DFT results

Cu3Si (tricopper silicide) in Pmmn; DFT-r2SCAN; shear elastic modulus 66 GPa